DFT (LDA) gives CS2 [P4_2/mnm] ((001)-plane biaxial strain: +2.25%) a mean electron effective mass of 0.83 electron masses. DFT-PBEsol predicts that PbSi3 [Pmmn] has a theoretical band gap of 0.00 eV. HSE06+D3(BJ) gives S [P2_1/c] (+2% (010) biaxial strain, out-of-plane dimension fixed) a theoretical smallest direct gap of 3.449 eV. DFT-HSE06 gives cubic perovskite NbBaO3 [Pm-3m] ((111)-plane biaxial strain: +1%) a density of states within about 0.2 eV of the Fermi level of 0.178 states/eV per atom. DFT-PBEsol gives Bi2AcLi2Na [P-3m1] (remark: doubtful: the gap is so narrow that the bands may be inverted) a mean electron effective mass of 0.33 electron masses. PET-OMat-S (machine-learned potential) gives YAg2Zn [C2/c] (remark: without LO-TO splitting) a highest zone-center phonon frequency of 198 cm⁻¹. SOGGA predicts that Sc5Sb4Te [I4/m] has a volume of 24.2 Å³ per atom. DFT-r2SCAN predicts that K2MnCl4Br2 [I4/mmm] (+2.4% uniaxial strain along [001], other dimensions held) has a largest spin moment on one atom of 3.080 μB. DFT-PBEsol predicts that LuYSrF8 [C2/c] (remark: doubtful) has a hole mass (harmonic mean over directions) of 4.925 m_e. DFT (LDA) gives Co2Mg2Si [P4/mbm] a theoretical band gap of 0.00 eV. SevenNet-0 (machine-learned potential) gives ordered RbTa0.75Nb0.25O3 [Im-3m] a formation energy of -2.54 eV per atom. BLYP gives Ga2MgSiO6 [R3] a theoretical smallest direct gap of 3.867 eV.